First-principles data

crystal, symmetry, system, functional, remark, net magnetization [μB/atom]
orthorhombic CoPd2(001) surface, #71, thickness t = 12.1 Å, PBEsol+SOC, -, 0.91
NiGeO3, R-3, -, HISS, -, 0.40
cubic IrMnNbRu(110) surface, #216, thickness t = 4.4 Å, HSE06, -, 1.07
tetragonal Cr4FeNb5(101) surface, #123, thickness t = 12.0 Å, r2SCAN+rVV10, -, 0.58
monoclinic CrHfN3Nb, #12, -, HISS, not the ground state, 0.34
rhombohedral FeRh4Si2(0001) surface, #166, thickness t = 6.6 Å, SOGGA, -, 0.62
orthorhombic MgO3V(110) surface, #63, thickness t = 9.3 Å, LDA, -, 0.20
orthorhombic CrN3Zr2(010) surface, #71, thickness t = 9.0 Å, r2SCAN, -, 0.45